HISS + one-dimensional multiphonon theory with HSE06 coupling predicts that a P-on-Ga antisite defect in zinc-blende GaP (net spin 0 μB at charge 0 and 1 μB at charge -1) (remark: such values missed their lab check badly, and real capture can be far faster) has a direct multiphonon-emission cross section for conduction-band electron capture at room temperature, q = 0 of 3e-14 cm². RPBE on rescaled r2SCAN geometries gives the defect pair of copper and off-center fluorine, each replacing one aluminum atom, in Al [Fm-3m, no. 225] (108-site supercell) (remark: the same calculation in r2SCAN missed its lab check on indium's pairs in Cu and Ag; may include binding to the vacancy beside F; may not be converged with the k-mesh) an E_bind for the most energetically favourable geometry found (positive if bound) of 0.080 eV. one-shot HSE06 on r2SCAN+rVV10 orbitals and geometries predicts that a free-standing (101) film of 6 cation layers cut from anatase (I41/amd) TiO2 (2×1 cell, bare, doped with 2 Ga for Ti and 1 O vacancy per 39 Å² cell, dopants in the outermost cation layer) (remark: not checked against measurements; the k-mesh can miss a band edge) has a dopant-side surface ionization potential of 7.94 eV and an ionisation potential of the surface furthest from the dopants of 8.40 eV. r2SCAN + transition-state theory with a kT/h prefactor gives Si dangling bond back-bonded to two Si and one O near the HfSiO4/Si(001) interface (0.7 Å into the Si from interface 1, the upper (001) face of Si against HfSiO4, total charge -1, reaction: Si-H → H in one of that atom's back bonds) (remark: one path at one site in one model; a carrier stays in the bands, so the reacting atoms have another charge; the same calculation in HSE06 missed its lab check) a log10 of the ZPE-corrected forward rate constant in s⁻¹ at 125 °C of -11.1 and a log10 of the ZPE-corrected forward rate constant in s⁻¹ at 400 °C of -1.0.